{"formula": "Br5 Cl1 Cs2 V2", "sg": "Amm2, No. 38", "xc": "r2SCAN", "remark": "not the ground state", "largest local spin magnetic moment μ_spin [Bohr magnetons]": 2.623}